According to r2SCAN, KPtSn3 in I4mm has a DOS at the Fermi level of 0.42 per eV per atom. According to r2SCAN, intermetallic CaTi2Al20 in Fd-3m has an average Bader volume of Ca of 13.2 Å3, an average Bader volume of Ti of 11.4 Å3 and an average Bader volume of Al of 17.7 Å3. According to r2SCAN, intermetallic Ba4Sr15La in P4/mmm has a volume per atom of 57.3 Å3/atom. According to r2SCAN, Ta2Ru3Zn in P4/mmm has a Ta 5d PDOS per atom integrated over occupied states of 3.8, a barycentre of the filled part of the Ta 5d band referenced to the Fermi energy of -3.86 eV, a Ru 4d PDOS per atom integrated over occupied states of 7.4, a barycentre of the filled part of the Ru 4d band referenced to the Fermi energy of -3.30 eV, a Zn 3d PDOS per atom integrated over occupied states of 10 and a barycentre of the filled part of the Zn 3d band referenced to the Fermi energy of -7.48 eV. According to r2SCAN, intermetallic V3Ru4Ga in Pmmm has an imaginary dielectric function ε2 (interband only) at 0.5 eV of 38, an imaginary dielectric function ε2 (interband only) at 0.75 eV of 29, an imaginary dielectric function ε2 (interband only) at 1 eV of 28, an imaginary dielectric function ε2 (interband only) at 1.25 eV of 33, an imaginary dielectric function ε2 (interband only) at 1.5 eV of 39 and an imaginary dielectric function ε2 (interband only) at 2 eV of 39. According to r2SCAN, intermetallic Mn3Sn2 in Pnma has a DOS at the Fermi level of 0.58 per eV per atom. According to r2SCAN, the strontium chromium nitride Sr6CrN5 in P6_3/mcm has an average Bader volume of Sr of 19.8 Å3, an average Bader volume of Cr of 21.3 Å3 and an average Bader volume of N of 21.8 Å3. According to r2SCAN, the hafnium zirconium palladium arsenide Hf2ZrPd4As4 in Pm has a worst-axis ρ0λ of 282 ×10⁻¹⁶ Ω m².